DFT results

Compound; Case; Functional; Remark; Harmonic vibrational wavenumber ν̃ [cm-1]; ν̃_harm with H replaced by ²H [cm-1]
α-cristobalite SiO2(101) with 4.9 single silanols per nm²; band of the antisymmetric Ru-C stretch of C bonded to O and Ru (one mode per cell) at the reacting site after the step O-H* + RuCpEt(CO)2 → O-Ru(C5H5)(CO)2* + C2H6, 1.6 nm² cell; r2SCAN+rVV10; "such values missed their lab check in r2SCAN+rVV10; the product may have lower forms"; 503; 498